Simulation summary

RPBE//r²SCAN+rVV10 run on fluorinated α-Al₂O₃ (0001) surface with an F coverage of 10.2 nm⁻², reaction Al* + 3 F* + TMEDA(g) → Al vacancy + AlF3(TMEDA)(g) (TMEDA = tetramethylethylenediamine) at a top Al atom (originally bonded to 3 F and 3 O), in a rebuilt form of the surface, 1.37 nm² cell (remark: not checked against measurements; the starting site has a lower form; the surface has many rebuilt forms, and lower ones may exist) finished: overall energy of reaction per atom etched = 1.52 eV
r²SCAN+rVV10 run on crystalline HfF₄ in C2/c, etch reaction HfF4(s) + 2 NH3(g) → HfF4(NH3)2(g) finished: overall energy of reaction per atom etched = 0.68 eV